DFT results

Q: What does HISS give for CaBaGe4O10 (space group P1, No. 1) (remark: doubtful: it includes the strain energy of another functional's geometry)?
A: The energy of mixing from CaGe2O5 and BaGe2O5 in the P-1 structure is 9.773 meV/atom.